Compound, Symmetry, Case, Theory, Remark, Result
alpha-quartz SiO2, P3221, "interstitial Ir, net spin 0 μB at charge -1 and 1 μB at charge -2, in a metastable form at charge -2", HISS, one vibration describes it poorly; from an extrapolated curve; such values missed their lab check, "Huang–Rhys factor on the q = -2 potential energy surface, starting from the q = -1 structure 110"
monoclinic HfO₂, -, "As incorporated on the Hf sublattice, total magnetic moment 0 μB for q = -3 and 1 μB for q = -4", DD-r2SCAN, one charge is never the lowest (negative U); the same atoms are lower as another defect; a lower electronic state was found; it has rearranged away from the named sites; one vibration describes it poorly; from an extrapolated curve; such values missed their lab check, "Huang–Rhys factor on the q = -4 potential energy surface, starting from the q = -3 structure 130"
monoclinic ZnGaInO₄, P2/m, "P incorporated on the O sublattice, cation-ordered model, O sublattice site surrounded by 3 In + 1 Zn at 2.12 Å on average, spin moment 0 μB at charge +7 and 1 μB at charge +6, higher-energy local minimum at charge +7", HSE06, it has rearranged away from the named sites; one charge is never the lowest (negative U); an unsure charge correction; one vibration describes it poorly; such values missed their lab check, "Huang–Rhys factor on the q = +7 potential energy surface, starting from the q = +6 structure 110; effective phonon energy at charge +7, +7/+6 configuration coordinate 11 meV; effective phonon energy at charge +6, +7/+6 configuration coordinate 15 meV"